* rearranged form of amorphous InGaZnO4 with OH, then modified (added HF: 3.4 per nm²), recoil ejection of ZnF from the surface, kick along the outward normal to the group ZnF as a whole with ligands that it shared with its neighbours, which has 3 Zn-O and 1 F-Zn bonds to the surface and whose Zn lies 1.29 Å below the highest atom, 1.16 nm² cell at 0 K, one trajectory after a recoil of 8.927 eV, the departing fragment being the kicked atoms with any ligands that hung on them, less any that have broken away: r²SCAN molecular dynamics (remark: may be off, as the trajectory didn't conserve energy well; a learned potential made the glass) elevation gain of the departing fragment at 11.8 fs 0.53 angstrom, elevation gain of the departing fragment at 23.8 fs 1.03 angstrom, elevation gain of the departing fragment at 35.8 fs 1.50 angstrom, elevation gain of the departing fragment at 50.8 fs 2.04 angstrom, elevation gain of the departing fragment at 67.3 fs 2.53 angstrom, elevation gain of the departing fragment at 88.3 fs 3.02 angstrom
* α-Al2O3(0001) slab with O exchanged for 2 Cl at a density of 5.1 per nm², starting from the clean surface, recoil ejection of AlCl from the surface, kick along the outward normal to the group fragment of 1 Al and 1 Cl as a whole with ligands that it shared with its neighbours, which has 2 Al-O, 2 Al-Cl and 1 Cl-Al bonds to the surface and whose Al lies 4.32 Å below the highest atom, 1.37 nm² cell at 0 K, one trajectory after a recoil of 9.972 eV, the departing fragment being the kicked atoms with any ligands that hung on them, less any that have broken away: r²SCAN molecular dynamics (remark: may be off, as the trajectory didn't conserve energy well) elevation gain of the departing fragment at 9.49 fs 0.51 angstrom, elevation gain of the departing fragment at 21.61 fs 1.06 angstrom, elevation gain of the departing fragment at 35.12 fs 1.55 angstrom, elevation gain of the departing fragment at 53.47 fs 2.04 angstrom, elevation gain of the departing fragment at 87.62 fs 2.53 angstrom, elevation gain of the departing fragment at 124.42 fs 3.00 angstrom
* H/W(110) at a coverage of 14.2 atoms/nm², recoil ejection of WH from the surface, single trajectory, E_recoil = 11.74 eV, whole-group kick of WH (shared ligands counted) outward along the normal, 10 W-W + 2 W-H + 2 H-W anchoring bonds, W depth 1.10 Å below the highest atom, 0.85 nm² cell at 0 K, departing fragment = kicked atoms + attached ligands − anything broken off: r²SCAN molecular dynamics elevation gain of the departing fragment at 16.19 fs 0.55 angstrom, elevation gain of the departing fragment at 31.59 fs 1.03 angstrom, elevation gain of the departing fragment at 48.69 fs 1.51 angstrom, elevation gain of the departing fragment at 70.22 fs 2.04 angstrom, elevation gain of the departing fragment at 94.42 fs 2.53 angstrom, elevation gain of the departing fragment at 125.22 fs 3.02 angstrom
* initially bare β-Si3N4(10-10), then modified (2 N replaced by 3 O: 3.0 per nm²), recoil ejection of SiO from the surface, kick along the outward normal to the group SiO as a whole with ligands that it shared with its neighbours, which has 2 Si-N, 1 Si-O and 1 O-Si bonds to the surface and whose Si lies 0.88 Å below the highest atom, 1.32 nm² cell at 0 K, one trajectory after a recoil of 13.9 eV, the departing fragment being the kicked atoms with any ligands that hung on them, less any that have broken away: r²SCAN molecular dynamics elevation gain of the departing fragment at 118.66 fs 3.54 angstrom